DFT results

At the r²SCAN level, TlGaCr2O8 (P-3m1) shows an average QTAIM atomic volume of Tl of 27.2 Å^3, an average QTAIM atomic volume of Ga of 6.7 Å^3, an average QTAIM atomic volume of Cr of 7.3 Å^3 and an average QTAIM atomic volume of O of 16.3 Å^3.

According to r²SCAN+rVV10, K2Mg3SiAs4 (C222) has an average QTAIM atomic volume of K of 23.2 Å^3, an average QTAIM atomic volume of Mg of 6.7 Å^3, an average QTAIM atomic volume of Si of 15.8 Å^3 and an average QTAIM atomic volume of As of 43.2 Å^3.